First-principles data

Q: What does HSE give for Se on O's site in ferroelectric LiNbO3 (R3c)?
A: The dNN(Se–O) at q = +4 is 1.77 Å, the distance of the Se atom from the lattice site, charge +4 is 1.63 Å, the dNN(Se–O) at q = +2 is 1.83 Å, the distance of the Se atom from the lattice site, charge +2 is 0.72 Å, the dNN(Se–Li) at q = 0 is 2.27 Å and the distance of the Se atom from the lattice site, charge 0 is 0.42 Å.

Task: estimate the r²SCAN result for a selenium-for-oxygen substitution in zeta-Nb₂O₅ (8f Wyckoff site, 2 Nb neighbours, mean distance 1.94 Å).
Answer: dNN(Se–O) at q = +2 1.83 Å, distance of the Se atom from the lattice site, charge +2 0.69 Å, dNN(Se–Nb) at q = 0 2.29 Å and distance of the Se atom from the lattice site, charge 0 0.49 Å